Simulation summary

SOGGA predicts that Ba2Sr4ZrO8 (I4/mmm) (remark: doubtful: it includes the strain energy of another functional's geometry) has an energy of mixing from Sr6ZrO8 and Ba6ZrO8 in the Fm-3m structure of 29.09 meV/atom.